DFT results

Within LDA, the (010) surface plane of GePt<sub>2</sub>Si [P2<sub>1</sub>/m, no. 11] (3.6 Å thick film) is found to have an electronic DOS in a window of about ±0.2 eV centered on the Fermi energy of 0.620 states/eV per atom.
The (110) surface plane of CsCl-type RuTi (8.6 Å thick film) was studied in LDA, where its electronic DOS in a window of about ±0.2 eV centered on the Fermi energy equals 0.733 states/eV per atom.
The (311) surface plane of Al<sub>2</sub>Pd [Fm-3m, no. 225] (5.3 Å thick film) was studied in PBEsol, where its electronic DOS in a window of about ±0.2 eV centered on the Fermi energy equals 0.629 states/eV per atom.
Within WC, the (010) surface plane of GeSiTi [Fdd2, no. 43] (8.6 Å thick film) is found to have an electronic DOS in a window of about ±0.2 eV centered on the Fermi energy of 0.889 states/eV per atom.